DFT results

| Compound | Case | Method | Remark | Total-energy change on adsorption per HCl added to the pristine slab (negative if stabilizing) [eV] |
|---|---|---|---|---|
| antipolar Pbca ZrO2 (100) slab in vacuum (6 cation layers) | orientation given for a 10.1 × 5.3 × 5.1 Å bulk cell, each surface carrying 1 adsorbed HCl per 27 Å² | r²SCAN on r²SCAN+rVV10 geometries | not checked against measurements; the bare film is only metastable | -1.980 |